Computed values

compound & space group & case & method & remark & result \\
\hline
Ti2O3 & C2/m & spin-orbit: if heavy & r2SCAN meta-GGA & - & Allen-Dynes logarithmic average frequency ωln (r2SCAN, any SOC correction included) 29.5 meV; intrinsic London penetration depth from r²SCAN, with any correction for spin-orbit coupling 74 nm; clean-limit coherence length (r2SCAN, with any SOC correction) 261 nm; superconducting gap variation across the Fermi surface (r2SCAN, SOC-corrected where applicable) 55 %; product λ⟨ω²⟩ of EPC constant and mean square phonon frequency in r2SCAN, with any SOC correction 669 meV² \\
tetragonal CuSr₂O₂F₂ & I4/mmm & - & Boltzmann equation in the hybrid HSE06 & without scattering by spins & max-to-min anisotropy ratio of the phonon thermal conductivity at 300 K from HSE06 BTE calculations 1.81; lattice thermal conductivity along the least conductive direction at 300 K (BTE, HSE06) 4.41 W/m-K; direction-averaged lattice thermal conductivity κ_lat at 300 K from the HSE06 phonon BTE 6.79 W/m-K \\